DFT results

crystal & space group & case & method & band gap of the bands used, in HSE06 with spin-orbit coupling [eV] \\
\hline
LiZrPtIn & F-43m & temperature: 600, bands: hse06, carriers: holes, doping: 19 & r²SCAN's bands fitted to HSE06's (with spin-orbit coupling) & 1.45 \\
ScAsTe3 & C2/m & temperature: 600, bands: hse06, carriers: holes, doping: 19 & r²SCAN's bands fitted to HSE06's (with spin-orbit coupling) & 0.32 \\
Zr10Co9CuSn2Bi8 & P-4 & temperature: 900, bands: hse06, carriers: electrons, doping: 19 & r²SCAN's bands fitted to HSE06's (with spin-orbit coupling) & 1.09 \\
Ag3Cu8AuO6 & P-1 & - & r²SCAN's bands fitted to HSE06's (with spin-orbit coupling) & 1.76 \\